## spinel dilithium molybdate
PBEsol results
remark: doubtful
hole conductivity effective mass (directional harmonic mean): 1.864 m_0